{"formula": "Pd9Ni2LiTe2", "sg": "P4/mmm", "xc": "DFT (r2SCAN)", "volume [Å³ per atom]": 16.2}